Calculated properties

PaFe2DyO8 [I-4m2, #119] | r²SCAN+U (remark: 4f levels left out) | computed band-gap energy: 0.5 eV
C<sub>10</sub>H<sub>14</sub>N<sub>2</sub>O<sub>5</sub> [P1] | r²SCAN+rVV10 | computed band-gap energy: 3.5 eV
Ca<sub>6</sub>N<sub>3</sub>Br<sub>2</sub>Cl [P-3m1] | r2SCAN meta-GGA | computed band-gap energy: 2.8 eV
RbTl2InBr6 [R-3] | HSE06 hybrid DFT | computed band-gap energy: 3.8 eV
AlRuIrO<sub>6</sub> [P-31c] | HSE06 hybrid DFT | computed band-gap energy: 0.6 eV
MnFeIrAl [F-43m] | r2SCAN meta-GGA | computed band-gap energy: 0.0 eV
K<sub>4</sub>Al<sub>2</sub>Nb<sub>11</sub>O<sub>20</sub>F [I4/mmm] | r2SCAN meta-GGA | computed band-gap energy: 0.7 eV
Cs<sub>2</sub>KCuCl<sub>6</sub> [Fm-3m] | HSE06 hybrid DFT | computed band-gap energy: 1.9 eV
Th<sub>2</sub>ScNi<sub>2</sub> [P4/mbm] | r2SCAN meta-GGA | computed band-gap energy: 0.0 eV
Cu<sub>8</sub>O<sub>8</sub>(NO<sub>3</sub>) [Fmm2] | HSE06 hybrid DFT | computed band-gap energy: 0.6 eV
Rb<sub>2</sub>Y<sub>2</sub>TiSe<sub>6</sub> [C2/m] | HSE06 hybrid DFT | computed band-gap energy: 1.7 eV
Li<sub>4</sub>TaO<sub>5</sub> [I4/m] | HSE06 hybrid DFT | computed band-gap energy: 0.0 eV
Sc<sub>16</sub>O<sub>15</sub> [R-3m] | HSE06 hybrid DFT | computed band-gap energy: 0.0 eV
K4Sc3RuO8 [R-3m] | HSE06 hybrid DFT | computed band-gap energy: 2.2 eV
NaTl<sub>2</sub>HoI<sub>6</sub> [R3] | HSE06 hybrid DFT (remark: 4f levels left out) | computed band-gap energy: 4.0 eV
Fe(NH<sub>3</sub>)<sub>2</sub>PO<sub>4</sub> [Pnma] | HSE06 hybrid DFT | computed band-gap energy: 4.1 eV
Nb<sub>4</sub>P<sub>2</sub>S<sub>21</sub> [C2] | r²SCAN+rVV10 | computed band-gap energy: 1.4 eV
LaAlO<sub>3</sub> (lanthanum aluminium oxide) [Imma] | GW (G0W0 from r²SCAN) | computed band-gap energy: 5.8 eV [measured: LaAlO3 (perovskite, R-3c): band gap = 5.6 eV]
C12H9Cl4N2O2 [P-1] | HSE06 hybrid DFT | computed band-gap energy: 1.2 eV
K<sub>3</sub>Pm<sub>2</sub>TmTe<sub>6</sub> [C2/m] | HSE06 hybrid DFT (remark: 4f levels left out) | computed band-gap energy: 1.9 eV
AgTi<sub>2</sub>Te<sub>4</sub> [P2/m] | HSE06 hybrid DFT | computed band-gap energy: 0.0 eV
Ba<sub>3</sub>CuSb<sub>2</sub>O<sub>9</sub> [Cmc2<sub>1</sub>] | HSE06 hybrid DFT | computed band-gap energy: 2.2 eV
Ba<sub>3</sub>BiSb [P2<sub>1</sub>/c] | HSE06 hybrid DFT | computed band-gap energy: 0.8 eV
pre-perovskite lead(II) titanate | HSE06 hybrid DFT | computed band-gap energy: 3.5 eV